SevenNet-l3i5 (machine-learned potential) gives monoclinic PdIr3GeSi3 (space group Pm, #6) a formation enthalpy of -0.58 eV per atom.